DFT results

HSE06 hybrid DFT predicts that Be4CaBaN4 in P4/nbm has a computed band gap of 2.73 eV.

r2SCAN+rVV10 gives Cu2KF6 in Ima2 an atomic volume of 14.2 Å3/atom.

r2SCAN+U predicts that PdCoF4 in I4_1md has a magnetic moment per atom of 0.00 Bohr magnetons per atom.

GGA-PBE gives TmRbO2 in R-3m a modulus of rigidity (G) of 51 GPa and a modulus of elasticity in tension of 127 GPa.

PBE0 predicts that Rb2CsF6 in P-3m1 has a magnetic moment per atom of 0.33 Bohr magnetons per atom.

r2SCAN meta-GGA gives AlMg2RbSe4 in I-42m an atomic volume of 27.4 Å3/atom.

r2SCAN meta-GGA gives Ac3Pt4Si in P-6 a discrepancy between the Pt d states below EF and those of Cu of 0.26 eV.

Experiment gives V2O3 (R-3c) a density of 4.87 g/cm³ (293 K). r2SCAN+U predicts that V2O3 in P-1 has a density of 3.55 g/cm^3.

the learned potential PET-OMATPES, at its own relaxed structure and not DFT's predicts that Ni3TcZr4Mg2 in Amm2 has a mean atomic volume of the MLFF-optimized structure of 17.64 Å3/atom, a MLFF-predicted E_form after MLFF relaxation of -0.285 eV per atom and a formation energy with respect to competing phases, with relaxations and energies from the same ML interatomic potential of 82 meV per atom.

r2SCAN meta-GGA predicts that AgFe3CrSe5 in Cm has a maximum magnetic moment on an individual atom of 3.21 Bohr magnetons, a μ0M of 0.00 T, an absolute value of the spin polarization at EF of 0.0 % and an energy of the lowest non-ferromagnetic order relative to the ferromagnetic state of -145.9 meV per magnetic atom.

r2SCAN0 gives Ba2RaCl6 in Immm a computed band gap of 7.73 eV.

r2SCAN+U+rVV10 gives V2F5 in C2 an E_form of -3.08 eV per atom.